Computed values

1. gaseous OsS2⁻, anion of: osmium disulfide: ωB97M-V//ωB97X-D3(BJ) 2S+1 (ground state) 2
2. gaseous BeI⁻, anion of: beryllium monoiodide: ωB97M-V//ωB97X-D3(BJ) 2S+1 (ground state) 1
3. gaseous Ru(allyl)(CO)2⁺, cation of: (allyl)dicarbonylruthenium: ωB97M-V//ωB97X-D3(BJ) 2S+1 (ground state) 1
4. gaseous P(OMe), name: methoxophosphorus: ωB97M-V//ωB97X-D3(BJ) 2S+1 (ground state) 3
5. gaseous Ta(NMe2)4⁺, cation of: tetrakis(dimethylamido)tantalum: ωB97M-V//ωB97X-D3(BJ) 2S+1 (ground state) 1
6. gaseous TiF(NMe2)⁺, cation of: (dimethylamido)fluorotitanium: ωB97M-V//ωB97X-D3(BJ) 2S+1 (ground state) 2
7. gaseous IrCp(cod), cod: 1,5-cyclooctadiene: ωB97M-V//PBE0-D3(BJ) ground-state 2S+1 1
8. gaseous Ag(hfac), hfac: hexafluoroacetylacetonato: ωB97M-V//PBE0-D3(BJ) ground-state 2S+1 1
9. gaseous Cu(NEt2)⁺, cation of: (diethylamido)copper: ωB97M-V//ωB97X-D3(BJ) 2S+1 (ground state) 2
10. gaseous POCl, name: chlorooxophosphorus: ωB97M-V//ωB97X-D3(BJ) 2S+1 (ground state) 1
11. gaseous Ga(NMe2)2⁺, cation of: bis(dimethylamido)gallium: ωB97M-V//ωB97X-D3(BJ) 2S+1 (ground state) 1
12. gaseous Se2⁺, cation of: diselenium: ωB97M-V//ωB97X-D3(BJ) 2S+1 (ground state) 2
13. gaseous Sn(iPrCp)2: ωB97M-V//PBE0-D3(BJ) ground-state 2S+1 1
14. gaseous Mo(CH3O)(OH)Br2: ωB97M-V//ωB97X-D3(BJ) multiplicity of the electronic ground state 3
15. gaseous BiI2⁻, anion of: bismuth diiodide: ωB97M-V//ωB97X-D3(BJ) 2S+1 (ground state) 3
16. gaseous IrH(acac)(OH), acac: acetylacetonate: ωB97M-V//ωB97X-D3(BJ) multiplicity of the electronic ground state 1